DFT results

When Zr3Ga4 (Immm) (-1% biaxial strain in the (001) plane) is calculated with PBEsol, the DOS within ~0.2 eV of E_F is 0.471 states/eV per atom, the elastic strain energy is 3.111 meV/atom and the average in-plane stress (tensile positive) is -2.571 GPa.
When YGa (Cmcm) is calculated with HSE12s, the DOS within ~0.2 eV of E_F is 0.683 states/eV per atom and the Fermi velocity averaged over the Fermi surface is 3.321 10⁵ m/s.
We ran HSE12s on Sc4PtNi2Al (R-3m) (-1% biaxial strain in the (0001) plane) and found that its DOS within ~0.2 eV of E_F is 0.495 states/eV per atom, its elastic strain energy is 2.109 meV/atom and its average in-plane stress (tensile positive) is -1.940 GPa.
We ran OFR2 on Zr2Pb (I4/mcm) and found that its DOS within ~0.2 eV of E_F is 0.516 states/eV per atom.